At the MACE-MPA-0 (machine-learned potential) level, ScMn₃Pt₁₂ [No. 123] shows a formation enthalpy of -0.5 eV per atom.
According to GGA-PBEsol, LaSeI [No. 62] has a formation enthalpy of -1.8 eV per atom.
According to HSE, NbPt₂Al [No. 225] (remark: doubtful: it includes the strain energy of another functional's geometry) has a formation enthalpy of -0.8 eV per atom.
At the r2SCAN-L level, AuSnSb [No. 156] shows a formation enthalpy of 0.0 eV per atom.
At the HSE level, MgSbF₅ [No. 71] shows a formation enthalpy of -2.8 eV per atom.
According to GGA-PBEsol, V₄CrIr₅ [No. 123] has a formation enthalpy of -0.4 eV per atom.
At the GGA-PBEsol level, V₅S₆ [No. 163] shows a formation enthalpy of -1.1 eV per atom.
At the rVV10 level, Nb₂WReS₈ [No. 6] shows a formation enthalpy of -1.0 eV per atom.
At the BLYP level, Ti₂RuNiSb₂ [No. 122] (remark: doubtful: it includes the strain energy of another functional's geometry) shows a formation enthalpy of -0.5 eV per atom.
At the LDA level, CdHg2Se3 [F222] (remark: doubtful: it includes the strain energy of another functional's geometry) shows a formation enthalpy of 0.0 eV per atom.
At the PBEsol+D3 level, RbBeSb [No. 194] shows a formation enthalpy of -0.2 eV per atom.
At the HSE level, rubidium hydrogen selenide (RbHSe) [No. 11] shows a formation enthalpy of -0.8 eV per atom.
At the r²SCAN level, ordered Zr₀.₅Ti₀.₅WC₂ [No. 12] shows a formation enthalpy of -0.5 eV per atom.
According to GGA-PBEsol, Rb₄BeAsP [No. 1] has a formation enthalpy of -0.4 eV per atom.
According to SevenNet-l3i5 (machine-learned potential), Li₃SbSe₄ [No. 139] has a formation enthalpy of -0.7 eV per atom.
At the GGA-PBEsol level, KAlSeTe [No. 4] shows a formation enthalpy of -0.9 eV per atom.